DFT results

Formula, Space group, Functional, Lowest direct band-to-band transition energy minus band gap in DD-r2SCANH [eV]
Ca2HgZnTe4, "I-42m, tetragonal", DD-r2SCANH with spin-orbit coupling, 0.06
NaLaOsH6, F-43m, DD-r2SCANH with spin-orbit coupling, 0.26
LiSr4Si4N8F, "P4nc, tetragonal", DD-r2SCANH with spin-orbit coupling, 0.00
BaCu2SnS4, "P3_121, trigonal", DD-r2SCANH with spin-orbit coupling, 0.01